rev-vdW-DF2 gives atomic H adsorbed on Al/Ni-terminated NiAl(110) precovered with 3.0 (EtCp) per nm² (A = 1.64 nm²) a net Bader charge of the adsorbate of -0.42 e, an adsorption-induced work function change of 0.00 eV and a highest harmonic wavenumber of the adsorbate of 1137 1/cm. rev-vdW-DF2 predicts that H$_2$O on Mo(321) with 6.3 preadsorbed I atoms per nm² (A = 1.11 nm²) has a net Bader charge of the adsorbate of -0.01 e, an adsorption-induced work function change of -0.15 eV and a highest harmonic wavenumber of the adsorbate of 3584 1/cm. rev-vdW-DF2 predicts that cyclo[C(CCH)CCHCHCH] on Rh(211) with O precoverage 15.0 atoms nm⁻² (A = 1.07 nm²) (remark: the surface itself rearranges; the search may have missed a lower arrangement of the layer) has a net Bader charge of the adsorbate of 0.12 e, an adsorption-induced work function change of -1.11 eV and a highest harmonic wavenumber of the adsorbate of 3362 1/cm. rev-vdW-DF2 gives SiHCl$_2$ adsorbed on a silicon-terminated Mo$_3$Si(110) slab precovered with 14.8 fluorine atoms per nm² (A = 1.35 nm²) (remark: the surface itself rearranges; the layer rearranges into a higher form than its reference, and a lower one may exist; the layer has a lower arrangement that the search missed; may include a further rebuilding of the surface) a net Bader charge of the adsorbate of 0.00 e, an adsorption-induced work function change of -0.43 eV and a highest harmonic wavenumber of the adsorbate of 2208 1/cm. rev-vdW-DF2 gives Ni(CO)$_4$ on the Ni/Si-terminated (111) surface of NiSi at an initial Cl coverage of 5.2 atoms nm⁻² (A = 1.16 nm²) (remark: an adsorbed state may be short-lived) a net Bader charge of the adsorbate of -0.02 e, an adsorption-induced work function change of -0.01 eV and a highest harmonic wavenumber of the adsorbate of 2099 1/cm. rev-vdW-DF2 predicts that TiCp2 adsorbed on Si-terminated TiSi(210) (axes b < c < a) (remark: the surface itself rearranges) has a net Bader charge of the adsorbate of -0.01 e, a ΔΦ upon adsorption (1 adsorbate per 1.95 nm²) of -0.70 eV and a highest harmonic wavenumber of the adsorbate of 3149 1/cm. rev-vdW-DF2 predicts that SiH$_4$ adsorbed on a silicon-terminated TaSi$_2$(10$\bar{1}$2) slab precovered with 15.7 fluorine atoms per nm² (A = 1.53 nm²) (remark: the surface itself rearranges; the layer rearranges into a lower form than its reference; an adsorbed state may be short-lived; it may split as it lands; the layer has a lower arrangement that the search missed; the search may have missed a lower arrangement of the layer; may include a further rebuilding of the surface) has a net Bader charge of the adsorbate of 0.08 e, an adsorption-induced work function change of -0.27 eV and a highest harmonic wavenumber of the adsorbate of 2210 1/cm. r2SCAN+rVV10 predicts that SiMe3(OMe) adsorbed on bare monoclinic HfO2(-111) (molecular adsorption, coverage 0.76 nm⁻²) has a net Bader charge of the adsorbate of 0.04 e and an E$_{vac}$(after adsorption) − E$_{vac}$(before adsorption) of -0.94 eV. r2SCAN+rVV10 predicts that atomic N adsorbed on chlorinated α-Al2O3(0001), with 5.1 terminal Cl and 5.1 bridging OH per nm² (coverage 0.73 per nm²) (remark: at best metastable, as a reacted form is lower in r2SCAN+rVV10) has a net Bader charge of the adsorbate of -0.05 e, an E$_{vac}$(after adsorption) − E$_{vac}$(before adsorption) of -0.08 eV and a modulus of the adsorbate's Hirshfeld-projected spin magnetic moment of 2.74 Bohr magnetons. r2SCAN+rVV10 predicts that MoF$_6$ on GaN(0001), top Ga atoms three-quarters NH$_2$-terminated and one-quarter NH$_3$-terminated (molecular adsorption, coverage 0.95 nm⁻²) (remark: the gap nearly closes, so it's sensitive to the cell and method; the slab has an unscreened polarization field) has a net Bader charge of the adsorbate of -0.30 e, an E$_{vac}$(after adsorption) − E$_{vac}$(before adsorption) of 0.96 eV and a modulus of the adsorbate's Hirshfeld-projected spin magnetic moment of 0.29 Bohr magnetons. rev-vdW-DF2 gives SiH3N(CH3)2 adsorbed on Si-terminated tetragonal WSi2(112) precovered with 12.9 O per nm² (1.24 nm² cell) (remark: the surface itself rearranges; may include a further rebuilding of the surface) a net Bader charge of the adsorbate of 0.09 e, an adsorption-induced work function change of -1.15 eV and a highest harmonic wavenumber of the adsorbate of 3087 1/cm. rev-vdW-DF2 predicts that NH$_2$NH(ads) on PF$_3$-precovered Ru(0001) with a PF$_3$ areal density of 2.9 × 10^14 cm⁻² (A = 1.02 nm²) has a net Bader charge of the adsorbate of -0.20 e, an adsorption-induced work function change of -0.61 eV and a highest harmonic wavenumber of the adsorbate of 3358 1/cm. rev-vdW-DF2 gives SiH3 adsorbed on Co/Si-terminated CoSi(100) precovered with 6.8 CH3 per nm² (1.17 nm² cell) a net Bader charge of the adsorbate of 0.07 e, an adsorption-induced work function change of 0.13 eV and a highest harmonic wavenumber of the adsorbate of 2193 1/cm. rev-vdW-DF2 predicts that NbI$_5$(ads) on NbSi$_2$(10$\bar{1}$2) with Si termination and a precoverage of 13.7 Si/nm² (A = 1.53 nm²) (remark: the surface itself rearranges; the layer has a lower arrangement that the search missed) has a net Bader charge of the adsorbate of -0.62 e, an adsorption-induced work function change of 0.42 eV and a highest harmonic wavenumber of the adsorbate of 206 1/cm. rev-vdW-DF2 predicts that CH3 adsorbed on Si-terminated C54-TiSi2(111) precovered with 8.8 Si per nm² (1.36 nm² cell) has a net Bader charge of the adsorbate of -0.59 e, an adsorption-induced work function change of -0.28 eV and a highest harmonic wavenumber of the adsorbate of 3032 1/cm. r2SCAN+rVV10 predicts that HfCp(NMe2)3 adsorbed on a free monolayer of WS2 (molecular adsorption, coverage 0.72 nm⁻²) has a net Bader charge of the adsorbate of 0.03 e and an E$_{vac}$(after adsorption) − E$_{vac}$(before adsorption) of -0.19 eV.